Computed values

orthorhombic Ti₃MoRu₂ (Cmmm, No. 65) / HSE06 / lowest Γ-point phonon frequency excluding acoustic modes (imaginary reported as negative): 150.0 cm-1